Simulation summary

Compound, Symmetry, Method, Plasma frequency ω_p [eV], Root-mean-square Fermi velocity [×10⁵ m/s], Bulk resistivity × electron mean free path [×10⁻¹⁶ Ω m²], Minimum plasma frequency [eV], Largest intraband plasma frequency [eV], Resistivity–mean free path product along the best axis [×10⁻¹⁶ Ω m²]
NbRh6Sn, P4/mmm, r²SCAN, 4.53, 4.75, 12.1, 3.76, 4.87, 10.4